Simulation summary

Compound, Symmetry, System, Functional, Remark, Result
"SrTiO3 (perovskite, 4 f.u. cell, 1 Zr in place of Ti)", -, "coherently strained (001) film, biaxial ε_∥ = +1%, P1 symmetry, referred to pseudocubic axes with b ≥ a", PBEsol on r2SCAN+rVV10 geometries, not checked against measurements; for one orientation of the dopants, mean Born dynamical charge of strontium in the a direction 2.54 e; ⟨Z*_bb⟩ of Sr 2.54 e; average Born effective charge of Sr along the c axis 2.54 e; mean Born dynamical charge of zirconium in the a direction 6.45 e; ⟨Z*_bb⟩ of Zr 6.45 e; average Born effective charge of Zr along the c axis 6.56 e
cubic aluminium arsenide, -, "N incorporated on the As sublattice, neutral, defect concentration 1 × 10²⁰ cm⁻³", HSE06 (partly with r2SCAN force constants) + T-matrix and Boltzmann transport, the same calculation in r2SCAN missed its lab check, average phonon-defect scattering rate at 0.5 THz 0.013 ns⁻¹; average phonon-defect scattering rate at 1 THz 0.25 ns⁻¹; average phonon-defect scattering rate at 1.5 THz 1.6 ns⁻¹; average phonon-defect scattering rate at 2 THz 6.9 ns⁻¹; average phonon-defect scattering rate at 3 THz 52 ns⁻¹; average phonon-defect scattering rate at 4 THz 110 ns⁻¹
a-InGaZnO4, -, "In atom (bonded to 6 O; 2.94 Å from the defect) at interstitial H (charge -1; as H on metal; nearest metals Ga at 1.8 Å, In at 2.0 Å, Ga at 2.9 Å, In at 2.9 Å and In at 3.0 Å)", r2SCAN, "such values missed their lab check, which had only other elements; a learned potential made the glass; usually not the lowest form at this charge; the sign means little, as η is near 1", C_Q(¹¹⁵In) 135 MHz; EFG tensor asymmetry 1
"amorphous Si2N2O with 1.7 NH2, 3.4 OH and 3.4 NH per nm²", -, "reaction O-[C3H9Si]* + HfCl4 → O-HfCl3* + [C3H9Si]Cl at a full inhibitor layer of (dimethylamino)trimethylsilane (bound by SiMe3(NMe2) + H* → SiC3H9* + C2H7N; 2.5 per nm²), less one molecule per cell,, 1.18 nm² cell, gas at 10 Pa", transition-state theory on rev-vdW-DF2//r2SCAN+rVV10, not checked against measurements; its edge-sharing tetrahedra may be unusually reactive; one patch of a glass that a learned potential made; the slab has a lower form; with estimated vibrations, "log10 of net reaction events per site per second at 150 °C, disregarding competing reactions -11.5; log10 of net reaction events per site per second at 250 °C, disregarding competing reactions -9.6; log10 of net reaction events per site per second at 350 °C, disregarding competing reactions -8.3"
α-SiO2(0001) (quartz) with 9.7 geminal Si–OH groups per nm², -, "surface Si atom (bonded to 3 O, and to C of the adsorbate; 1.0 Å below the adsorbate-free surface's top heavy atom) beside reacted CH2 (turned into CH3O (with OH from the slab, on Si)), adsorbed at an areal density of 0.70/nm²", r2SCAN ΔSCF on r2SCAN+rVV10 geometries, "its lab check passed, but had no case like this; other products may be lower", "Si 2p3/2 BE (vs. E_vac of the adsorbate-free surface, one-point calibration to experiment) 108.05 eV; XPS chemical shift of Si 2p3/2 from the substrate component -0.64 eV; ΔBE_initial(Si 2p3/2) vs. substrate peak -0.58 eV; final-state relaxation term in BE(Si 2p3/2) − BE(substrate Si 2p3/2) -0.06 eV"
diamond cubic Si, Fd-3m, "interstitial Ru, charge 0, spin 1, about Td symmetry, nucleus: Si with 4 Si at 2.35 to 2.36 Å, 5.93 Å from the atom with the most spin, mean of 12 alike", DD-PBE0 on HSE06 geometries, the isotropic part lacks core polarization, ²⁹Si a_iso -2.58 MHz; anisotropic part b of the silicon-29 hyperfine interaction (where A∥ = a + 2b) -0.34 MHz
a-In–Ga–Zn–O with cation ratio In:Ga:Zn = 1:1:4, -, "O atom (neighbours Zn at 1.98 Å (which has 4 O), Zn at 2.00 Å (4 O), Zn at 2.01 Å (3 O), Zn at 2.09 Å (4 O); 2.47 Å from the defect) at an O vacancy (charge +1; the missing O was bonded to 3 Zn; nearest metals Zn at 1.9 Å, Zn at 1.9 Å, Zn at 2.5 Å, Zn at 3.0 Å and Zn at 3.0 Å)", HSE06 on r2SCAN geometries, not checked against measurements; a learned potential made the glass; it may ionize in a larger cell; this form is never the stable one in HSE06, A_iso(¹⁷O) -83.1 MHz; ¹⁷O hyperfine principal value (smallest in magnitude) -77.9 MHz; intermediate-magnitude principal component of the oxygen-17 hyperfine interaction -78.3 MHz; largest-magnitude principal value of the ¹⁷O hyperfine tensor -93.3 MHz
"Cl2 on wurtzite-type ZnO(10-10) bearing 3.0 singly coordinated OH, 3.0 bridging OH and 3.0 molecular H2O per nm²", -, "intact molecule, surface coverage 0.75 nm^-2", ωB97M-V//r2SCAN+rVV10, not checked against measurements, ΔE_ads (negative means binding) -0.13 eV
β-trisilicon tetranitride, -, "Mn incorporated on the Si sublattice, charge -2, spin 5/2, about Cs symmetry, nucleus: Mn with 4 N at 1.97 to 1.99 Å, part of the defect and with the most spin", DD-PBE0 on HSE06 geometries, "transition-metal guests' couplings missed their lab check; the orbital term is left out, and may be large", ⁵⁵Mn isotropic hyperfine coupling constant -112 MHz; ⁵⁵Mn anisotropic hyperfine coupling b (A∥ = a + 2b) -1.20 MHz
dissociation of adsorbed AlCl2 into adsorbed AlCl and Cl on Rh(111), -, -, rev-vdW-DF2, -, "Al-Cl separation at the saddle point for the dissociating bond 2.38 Å; magnitude of the imaginary vibrational wavenumber at the saddle point, slab kept rigid 50 1/cm; transition-state net Bader charge of the adsorbate 0.66 e; zero-point energy contribution to the forward activation barrier -0.01 eV"
O vacancy near the amorphous Al2O3/amorphous InGa3Zn2O8 interface, -, "1.2 Å into the amorphous Al2O3 from interface 1, total charge +1, reaction: H in the O vacancy → the vacancy + H on a nearby anion", HSE06 + transition-state theory with a kT/h prefactor, one path at one site in one model; not checked against measurements, log₁₀ of the forward reaction rate (s⁻¹) including zero-point energy at 125 °C -3.1; log₁₀ of the forward reaction rate (s⁻¹) including zero-point energy at 400 °C 3.7; base-10 logarithm of the reverse rate constant (s⁻¹) including zero-point energy at 125 °C 0.4; base-10 logarithm of the reverse rate constant (s⁻¹) including zero-point energy at 400 °C 5.8
aluminium oxide (Al2O3), No. 167, "corundum structure, equibiaxial tensile strain in the (0001) plane, out-of-plane stress relaxed", r2SCAN, past the first instability in r2SCAN, relative volume change at 21% biaxial strain 37.7 %; relative volume change at 22% biaxial strain 39.9 %
the reaction NH2* → NH* + H* on Mo(321), -, -, rev-vdW-DF2, -, "N-H separation at the saddle point for the dissociating bond 1.34 Å; magnitude of the imaginary vibrational wavenumber at the saddle point, slab kept rigid 1171 1/cm; transition-state net Bader charge of the adsorbate -0.83 e; zero-point energy contribution to the forward activation barrier -0.18 eV"
"thermal ALD of CoSi2 on Si-terminated CoSi2(111) from CoCp(CO)2, then Si2Cl6, then H2", -, "doses: 10 Pa for 2 s then 100 Pa for 10 s then 100 Pa for 10 s, with 5 s purges", a mean-field microkinetic model on r2SCAN+rVV10//rev-vdW-DF2 (worse than guessing on published processes), "this model missed its lab check; growth from the precursor alone may be false; the model has no sink for the precursor's carbon, so any that stays limits growth; self-limited growth, off the film's composition, with solid C favoured", net Co deposition per ALD cycle at 400 °C 0.74 atoms/nm²; net Si deposition per ALD cycle at 400 °C 0.52 atoms/nm²
pair of neutral Cr and Ni atoms in vacuum, -, in the lowest electronic state located, scalar-relativistic r2SCAN, -, energy difference ΔE between the second-lowest and lowest electronic configurations found at a separation of 0.25 Å 0.64 eV; energy difference ΔE between the second-lowest and lowest electronic configurations found at a separation of 0.3 Å 0.29 eV; energy difference ΔE between the second-lowest and lowest electronic configurations found at a separation of 0.5 Å 0.05 eV; energy difference ΔE between the second-lowest and lowest electronic configurations found at a separation of 0.6 Å 0.41 eV; energy difference ΔE between the second-lowest and lowest electronic configurations found at a separation of 0.7 Å 0.92 eV; energy difference ΔE between the second-lowest and lowest electronic configurations found at a separation of 0.8 Å 0.67 eV
amorphous HfO2 with 6.7 OH/nm², -, "full inhibitor layer of acetylacetone (enol) (bound by Hacac + OH* → C5H7O2* + H2O), 1.19 nm² surface unit cell, packing density 3.3 molecules/nm²", rev-vdW-DF2//r2SCAN+rVV10, r2SCAN+rVV10 missed its lab check on layers' densities and losses; one patch of a glass that a learned potential made, average energy change of the reaction per molecule -0.41 eV; reaction energy for reinstating the most weakly bound molecule in the layer -0.13 eV